Compound, Symmetry, System, Theory, Sb IS vs. InSb [mm/s], Sb quadrupole interaction eQV_zz [mm/s], Principal component of the electric field gradient at the antimony site [×10²¹ V/m²], Sb quadrupolar asymmetry parameter η_Q
Mg2Ag7ZnSb2, Cmmm, 121Sb Mössbauer spectrum, r2SCAN, -0.08, -8.81, 20.1, 0.35